Computed values

We ran DFT-PBEsol on kotulskite (PdTe) (P6₃/mmc, hexagonal) and found that its resistivity–mean free path product in the basal plane is 11.71 10⁻¹⁶ Ω m² and its c-axis resistivity–mean free path product is 6.696 10⁻¹⁶ Ω m².
When hcp Li (P63/mmc) is calculated with DFT-PBE, the resistivity–mean free path product in the basal plane is 9.737 10⁻¹⁶ Ω m² and the c-axis resistivity–mean free path product is 9.241 10⁻¹⁶ Ω m².
When TaMo₂ intermetallic (I4/mmm, tetragonal) is calculated with DFT-r2SCAN, the resistivity–mean free path product in the basal plane is 8.732 10⁻¹⁶ Ω m² and the c-axis resistivity–mean free path product is 10.58 10⁻¹⁶ Ω m².
We ran DFT-PBE on tetra-auricupride (CuAu) and found that its resistivity–mean free path product in the basal plane is 7.763 10⁻¹⁶ Ω m² and its c-axis resistivity–mean free path product is 9.097 10⁻¹⁶ Ω m².
When B1 ZrC ((001) in-plane biaxial strain of +3%) is calculated with DFT-PBEsol, the resistivity–mean free path product in the basal plane is 28.38 10⁻¹⁶ Ω m², the c-axis resistivity–mean free path product is 32.36 10⁻¹⁶ Ω m², the strain-induced change in total energy is 35.87 meV atom⁻¹ and the ⟨σ_∥⟩ (tension positive) is 14.08 GPa.
When Ba (Im3̄m, cubic) (-1.2% uniaxial deformation along [111]) is calculated with DFT-r2SCAN, the resistivity–mean free path product in the basal plane is 25.62 10⁻¹⁶ Ω m², the c-axis resistivity–mean free path product is 26.02 10⁻¹⁶ Ω m², the strain-induced change in total energy is 0.623 meV atom⁻¹ and the uniaxial stress σ (positive in tension) is -0.248 GPa.
We ran DFT-PBEsol on delta′-NbN (P6₃/mmc, hexagonal) ((0001) in-plane biaxial strain of +2%) and found that its resistivity–mean free path product in the basal plane is 21.51 10⁻¹⁶ Ω m², its c-axis resistivity–mean free path product is 14.39 10⁻¹⁶ Ω m², its strain-induced change in total energy is 18.49 meV atom⁻¹ and its ⟨σ_∥⟩ (tension positive) is 13.68 GPa.
We ran DFT-PBEsol on In (I4/mmm) and found that its resistivity–mean free path product in the basal plane is 6.638 10⁻¹⁶ Ω m² and its c-axis resistivity–mean free path product is 7.546 10⁻¹⁶ Ω m².